DFT results

Formula	System	Theory	Remark	Isotropic ²⁹Si hyperfine coupling a [MHz]	Axial ²⁹Si hyperfine coupling b (A∥ = a + 2b) [MHz]
4H-silicon carbide	magnesium-carbon pair (Mg_Si–C_i), 4H polytype, charge -1, spin 1/2, on the quasi-cubic site of Si, about Cs symmetry, nucleus: Si with 5 C at 1.85 to 1.95 Å, 1.95 Å from the atom with the most spin	DD-PBE0 on HSE06 geometries	the isotropic part lacks core polarization	29.6	-2.22
diamond cubic silicon	gold-manganese pair (Au_Si–Mn_i), charge 0, spin 2, about Cs symmetry, nucleus: Si with 4 Si at 2.35 to 2.42 Å and 1 Mn at 2.77 Å, 2.77 Å from the atom with the most spin	DD-PBE0 on HSE06 geometries	sensitive to the k-mesh; the isotropic part lacks core polarization	-3.70	-1.16